Sm$_{2}$HgGe$_{2}$ (#127) was studied in r²SCAN, where its cell volume per atom equals 23.6 A^3/atom.